AgCuIn₂Te₂S₂ (Fmm2) by HSE06 hybrid DFT (remark: doubtful: it includes the strain energy of another functional's geometry) → mixing enthalpy with respect to I-42m AgCuIn₂S₄ and I-42m AgCuIn₂Te₄ 43.23 meV/atom
AgCuIn₂Te₃S (Cm) by r2SCAN meta-GGA → mixing enthalpy with respect to I-42m AgCuIn₂S₄ and I-42m AgCuIn₂Te₄ 18.87 meV/atom